| formula | symmetry | case | method | mean outward shift of the defect site's first shell of neighbours [Å] | largest shift of a host atom [Å] |
|---|---|---|---|---|---|
| Ag₂InGaS₄ | #82 | V(Ag)× center (site 2 of 2), 32-atom cell | PBE | -0.120 | 0.132 |
| HfGeO4 | I41/a | neutral Hf vacancy, 24-atom cell | PBE | 0.211 | 0.487 |
| SnGeSi₂O₈ | #65 | V(Si)× center, 24-atom cell | PBE | 0.164 | 0.298 |
| In₃Ga₂AlP₆ | #156 | V(P)× center (site 5 of 6), 36-atom cell | r²SCAN | -0.269 | 0.317 |